{"formula": "Cd3ZnSe3Te", "sg": "Pm", "case": "-1.6% biaxial strain in the (010) plane", "xc": "Stillinger-Weber (force field)", "remark": "without LO-TO splitting", "highest-frequency Γ mode without LO–TO splitting [cm^-1]": 307}
{"formula": "1T-NbTe2", "sg": "P-3m1", "xc": "r2SCAN+D3(BJ)", "electronic density of states near the Fermi level (within about 0.4 eV) [states/eV per atom]": 0.577}
{"formula": "tetragonal GeP", "sg": "I4mm", "xc": "r²SCAN", "electronic density of states near the Fermi level (within about 0.4 eV) [states/eV per atom]": 0.195}
{"formula": "Mg2PtRhCu4", "sg": "I4/mmm", "xc": "HSE", "theoretical VBM–CBM gap [eV]": 0.00}